monoclinic Ag$_{2}$CO$_{3}$ / DFT (PBEsol) / heat of formation -0.78 eV atom⁻¹; vs experiment: formation enthalpy -505.8 kJ/mol, or -0.8737 eV/atom (298 K)